Computed values

When a slab model of the tetragonal Hf₀.₅Zr₀.₅O₂ (110) surface (P42/nmc, free-standing, 6 cation layers) (Miller indices referred to a 3.6 × 3.6 × 5.2 Å cell, alternating Hf and Zr planes, 2 HCl adsorbed per 26 Å² cell on each surface) is calculated with r2SCAN+rVV10 (remark: not checked against measurements; it may have no barrier to the lower form; only metastable), the surface stress along the 5.06 Å cell edge (tensile positive) is -2.74 N/m, the τ⊥ (surface stress normal to the 5.06 Å cell edge, tension positive) is -0.38 N/m and the magnitude of the surface shear stress along the 5.06 Å cell edge is 0.03 N/m.